Calculated properties

According to r2SCAN, Fr3RbAu4 [Pmmm] has a direction-averaged hole mass mh (harmonic mean) of 0.237 m₀, a Hill shear modulus of 8.16 GPa, an aggregate Young's modulus Y (VRH) of 20.55 GPa, a Voigt-Reuss-Hill Poisson ratio ν_VRH of 0.260 and a longitudinal sound velocity vl (polycrystalline) of 1.759 km s⁻¹.

According to r²SCAN+D3(BJ), C5H4As2O3Se2 [No. 2] (at 2 GPa) (remark: doubtful) has a direction-averaged hole mass mh (harmonic mean) of 1.678 m₀.

According to TASK, BSe [No. 166] (at 2 GPa) has a direction-averaged hole mass mh (harmonic mean) of 0.482 m₀.

At the r²SCAN+D3(BJ) level, C5H4O3 [No. 14] (at 8 GPa) (remark: doubtful: the cell isn't fully relaxed) shows a direction-averaged hole mass mh (harmonic mean) of 2.811 m₀.

According to WC, Mg2PbSe2Te [No. 36] has a direction-averaged hole mass mh (harmonic mean) of 1.385 m₀.

According to PBEsol, Sr2PtH4 [I4/mmm] has a direction-averaged hole mass mh (harmonic mean) of 0.533 m₀, a Hill shear modulus of 26.33 GPa, an aggregate Young's modulus Y (VRH) of 66.67 GPa, an elastic stiffness c11 of 93.86 GPa and an elastic stiffness c12 of 23.48 GPa.

According to r2SCAN, Y6ScGaN8 [No. 10] (-3% biaxial strain in the (001) plane) has a direction-averaged hole mass mh (harmonic mean) of 0.416 m₀, a strain energy per atom of 32.60 meV atom⁻¹ and a mean biaxial stress (tension positive) of -13.10 GPa.

At the r2SCAN level, wurtzite-derived BeSiN2 shows a direction-averaged hole mass mh (harmonic mean) of 0.819 m₀.

At the HSE06+D3 level, C2H4Sb4 [Cc] (remark: doubtful) shows a direction-averaged hole mass mh (harmonic mean) of 0.720 m₀.

According to GFN1-xTB (tight binding), SiN2 [No. 205] (+2.4% biaxial strain in the (001) plane, other dimensions held) (remark: doubtful) has a direction-averaged hole mass mh (harmonic mean) of 1.201 m₀.

At the r²SCAN+D3(BJ) level, C4H10Br2CuN10 [No. 2] (at 2 GPa) (remark: doubtful) shows a direction-averaged hole mass mh (harmonic mean) of 2.699 m₀.

At the r2SCAN level, Sr2HfSe4 [No. 11] (on the lattice of Ba2HfSe4) (remark: doubtful) shows a direction-averaged hole mass mh (harmonic mean) of 1.283 m₀.